Computed values

| Compound | Space group | Case | Functional | Remark | Change in aluminum 2p binding energy from its perfect-crystal value [eV] |
|---|---|---|---|---|---|
| α-Al2O3 | R-3c | interstitial Pt, charge 0, atom: Al with 3 O at 1.73 to 1.83 Å and 1 Pt at 2.20 Å, 2.2 Å from the defect | HSE06 ΔSCF on r²SCAN geometries | such values missed their lab check, which had only other elements | -0.56 |